At the GAM level, cubic Mg6NPAs2 [Fm-3m, cubic] shows a wavenumber of the lowest-lying optical phonon at the Brillouin zone centre (negative if imaginary) of -87.92 cm^-1.
According to B1WC, triclinic HgGaBr4 [P-1, triclinic] (at p = 3 GPa) has a calculated band gap Eg of 3.4 eV.
According to GGA-PBEsol, trigonal Ta2Nb3TiC6 [P3m1, trigonal] has a DOS within ~0.4 eV of EF of 0.332 states/eV per atom, a Hill-averaged shear modulus GH of 218.4 GPa, an isotropic Young's modulus in the Voigt–Reuss–Hill (VRH) scheme of 533.0 GPa, a c11 of 597.4 GPa, a c12 of 163.8 GPa and a c13 of 195.1 GPa.
According to optB88-vdW, tetragonal Ta3Au2 [I4/mmm, tetragonal] has a DOS within ~0.4 eV of EF of 0.605 states/eV per atom.
According to LDA, trigonal Ta5MoCN5 [P3m1, trigonal] (remark: doubtful: it includes the strain energy of another functional's geometry) has an E_f of -1.2 eV/atom.
At the GGA-PBEsol level, monoclinic Ba3CuAg2O6 [C2/m, monoclinic] shows a polycrystalline longitudinal sound velocity of 4.962 km s⁻¹, a shear sound speed (polycrystalline) of 2.744 km s⁻¹ and a θD^el of 363.1 K.
According to r²SCAN, cubic Y3LuNi4Sb4 [P-43m, cubic] has a directionally averaged lattice thermal conductivity κL at room temperature of 5.854 W/m·K and a mean κ_lat of the monoisotopic crystal at room temperature of 5.944 W/m·K.
At the LDA level, ZrNb2ReS8 [P3m1] (-0.8% biaxial strain in the (0001) plane) shows a total magnetic moment per atom of 0.0 μ_B/atom.